Calculated properties

Crystal & Symmetry & Theory & Calculated band gap [eV] \\
\hline
KCaGd₃Y₂O₅Cl₆ & P31m & r2SCAN meta-GGA & 1.0 \\